Crystal & Symmetry & Method & Formation energy referenced to the I41/amd phases of BaCu2O2 and SrCu2O2 [meV per atom] \\
\hline
BaSrCu4O4 & I-4m2 & AM05 & 6.898 \\